Computed values

Compound, Space group, Case, Theory, Remark, Result
Mg-doped 3C-SiC (F-43m) with 6.25% of the C sites substituted (3.0×10²¹ cm⁻³), -, "periodic array of neutral dopants, at the undoped r2SCAN lattice, site symmetry 3m, no spin-orbit coupling", TASK on r2SCAN geometries, "not checked against measurements; another form is close in energy, and other methods may prefer it", "calculated VBM-referenced mean energy of the in-gap impurity band (IB) 1.61 eV; calculated lower edge of the in-gap impurity band relative to the VBM 1.31 eV; calculated top of the impurity band in the band gap, measured from the valence band maximum 1.96 eV; electron occupancy of the impurity band in the bandgap 100 %; Mg contribution to the impurity band in the band gap 3 %; contribution from the neighbours of Mg to the impurity band in the band gap 41 %"
α-quartz GeO2, -, "P dopant on a Ge site neighboring a N dopant on an O site, charge 0, C1 symmetry, local vibrational mode: the 6th highest of 7, in a phonon gap", r2SCAN meta-GGA, "its lab check passed, but had no case like this", isotopic shift in harmonic frequency on replacing the defect's ¹⁴N with ¹⁵N -2.1 1/cm
BHOC(CH3)(CHC(CH3)(O))* → BH* + acac* on Rh(100), -, acac: acetylacetonate, rev-vdW-DF2, "this method missed its lab check; a bond is so stretched that an adsorbate may be little more than its pieces; a lower path, on which other bonds change too, may exist; the barrier may be far too high, as the path may not begin at the reactant's lowest pose; further bonds break past the saddle", barrier height from the adsorbed reactant to the transition state 0.91 eV
amorphous phase of In-Ga-Zn-O with 10:1:1 cation stoichiometry, -, "O atom (neighbours In at 2.09 Å (which has 5 O), In at 2.13 Å (5 O), In at 2.22 Å (6 O), In at 2.60 Å (6 O)), defect-free, quenched sample 6, 1 eV broadening, energy scale calibrated to ZnO's measured peak", LAK with a full core hole on r2SCAN geometries, not checked against measurements; a learned potential made the glass, "O K-edge absorption cross section at the 1st of 3 peaks 0.74 Mb; σ_peak (O K-edge, 2nd of 3 peaks) 0.99 Mb; O K-edge XANES peak cross-section (peak 3 of 3) 0.93 Mb"
bare bixbyite In2O3(111), -, "etch step *OH + *OH → *O + H2O(g) (H2O forming from OH and a neighbouring OH; once the site has reacted with 2 HCl), 1.78 nm² cell", HSE06-D3(BJ)//r2SCAN+rVV10, -, "calculated electronic gap of the thin slab model at the TS geometry, counting surface states 2.38 eV; calculated band gap E_g of the thin slab after reaction (surface states included, any gas-phase product removed) 2.35 eV; E_HOMO − E_vac of the slab (after the step, any gaseous product desorbed) -7.64 eV; position of the slab's lowest empty electronic level after the step and loss of any gaseous product (vacuum level set to zero) -5.28 eV"
"ZrO2(-111) (monoclinic, fluorinated surface, 18.0 F/nm²)", -, "reaction Zr(C2H5)2* + F* + Zn(C2H5)2(g) → Zr(C2H5)3* + ZnF(C2H5)(g) at a top Zr atom (originally bonded to 6 F; already out on the surface, 6.4 Å from its lattice site), in a rebuilt form of the surface, 1.33 nm² cell", RPBE//r2SCAN+rVV10, "not checked against measurements; the last uptake includes an O atom's return to its site; the surface has many rebuilt forms, and lower ones may exist; the surface is metastable, as it has a lower form", ΔE of ligand uptake 0.79 eV
Ta(cyclo[CCHCHCHCH])Cp adsorbed on N-terminated ε-TaN(10-11), -, -, r2SCAN+rVV10//rev-vdW-DF2, "the same calculation in rev-vdW-DF2 missed its lab check; an adsorbate's ring lies on the surface, and has nearly left its metal", "ΔE_f (vs. Ta(s), CH4(g), H2(g)) 8.60 eV"
tetragonal TiAl3, I4/mmm, "He trapped at a vacancy of Ti, He next to 12 Al", PBEsol on rescaled r2SCAN geometries, not checked against measurements, "interstitial He–vacancy binding energy without zero-point correction (positive = attractive) 2.36 eV; E_b(He–vacancy) for interstitial He (positive = bound, incl. r²SCAN ZPE) 2.39 eV"